DFT results

Compound, Symmetry, Functional, Remark, Energy per atom referenced to the C2/m structure [meV atom⁻¹]
SiS2, Pa-3, mBEEF, doubtful: it includes the strain energy of another functional's geometry, 354.5
CoFe, R-3m, optB86b-vdW+SOC, doubtful: it includes the strain energy of another functional's geometry, -15.80
SbSe2, Pa-3, mBEEF, doubtful: it includes the strain energy of another functional's geometry, 258.5
SrHOCl, P63mc, RPA@r²SCAN, -, -8.33
SiO2, I41/amd, r²SCAN+D3(BJ), doubtful: it includes the strain energy of another functional's geometry, 25.88
lonsdaleite (C), P63/mmc, RPA@r²SCAN, -, -205.7
ordered Mg0.5Zn0.5O, P3m1, SevenNet-0 (machine-learned potential), -, -32.51
wurtzite InSb, P63mc, PBEsol, -, -136.9
AsSb, P21/m, vdW-DF3-opt1, doubtful: it includes the strain energy of another functional's geometry, 93.06
TiS2, P63/mmc, LDA, doubtful: it includes the strain energy of another functional's geometry, -32.43
Nb3Cr, P63/mmc, SevenNet-l3i5 (machine-learned potential), doubtful, 93.00
CuS, P63mc, WC, doubtful: it includes the strain energy of another functional's geometry, -44.28